Simulation summary

1. TiNiAl2(110) surface (space group #123), d_slab = 10.0 Å: HSE06 electron work function 4.50 eV
2. Zr2ZnC, (001)-oriented slab, film thickness ~9 Å, plane indexed on the ordered lattice: r2SCAN electron work function 3.82 eV
3. HfPdCu(110) surface (space group #123), d_slab = 4.7 Å: vdW-DF-C09 electron work function 4.05 eV
4. Cu2SnCl6, neutral Cu vacancy in a sheet, 36-atom cell: r2SCAN+D3(BJ)-ATM (remark: doubtful) electron work function 6.13 eV
5. CaNi2Ga(10-10) surface (space group #194), d_slab = 10.6 Å: PBEsol electron work function 3.56 eV
6. Ni2AgCu5(110) surface (space group #25), d_slab = 4.2 Å: GAM electron work function 4.64 eV
7. RhCu4Al5, (110) film, about 9 Å thick ({310} on the underlying cubic axes), with Co for the outermost Cu: MGGAC (remark: doubtful) electron work function 4.30 eV
8. Y3PtPd2In3 (space group P-62m), (10-10) surface, 13.1 Å film: HSE12s electron work function 3.44 eV
9. GaSnBi(110) surface (space group #107), d_slab = 12.2 Å: HISS+SOC electron work function 4.11 eV
10. Pd2Cu7(10-10) surface (space group #162), d_slab = 7.8 Å: TM electron work function 4.42 eV
11. Th2NSbO, (100)-oriented slab, ca. 10 Å thick, outermost thorium exchanged for zirconium: HISS electron work function 3.54 eV
12. Z phase (NbCrN), (110) surface plane, d_slab = 8.5 Å: mBEEF electron work function 3.75 eV
13. Mo2GeSi3(110) surface (space group #99), d_slab = 4.6 Å: rev-vdW-DF2 electron work function 4.45 eV
14. MgAu7Al2(110) surface (space group #139), d_slab = 8.5 Å: vdW-DF3-opt1 electron work function 4.82 eV
15. AuCu2In4(100) surface (space group #12), d_slab = 10.7 Å: LDA electron work function 4.28 eV
16. MgLa2(001) surface (space group #63), d_slab = 5.7 Å: vdW-DF (remark: doubtful: the cells may differ in a second way, such as a distortion that only some of them made, so their differences needn't come from the stated change) electron work function 2.47 eV
17. Mg2MnCl6, S substituting for Cl (next to 1 Mg and 2 Mn) in a sheet, 1 in 18: r2SCAN (remark: doubtful) electron work function 6.27 eV
18. Sc3Pt2Ag3(10-10) surface (space group #189), d_slab = 18.8 Å: SG4 electron work function 3.58 eV
19. Pt3Zn2, (0001)-oriented slab, approximately 11 Å thick, {111} in cubic notation, with rhodium replacing the outermost platinum: LDA+SOC electron work function 5.49 eV
20. Y8Ti, (100)-oriented slab, approximately 10 Å thick, {110} in cubic notation, with scandium replacing the outermost yttrium: v2-sregTM electron work function 3.37 eV
21. TaPt2S3Se3 (space group #8), two-dimensional crystal, 1 ML: HISS (remark: doubtful) electron work function 4.76 eV
22. Mn2Ga2Si, (0001)-oriented slab, film thickness ~10 Å, plane indexed on the ordered lattice: PBEsol electron work function 4.50 eV
23. TaAu5 (space group P-62m), (10-10) surface, 8.5 Å film: r2SCAN electron work function 5.22 eV
24. Ca2Pt2In(100) surface (space group #15), d_slab = 4.8 Å: r2SCAN+SOC electron work function 3.05 eV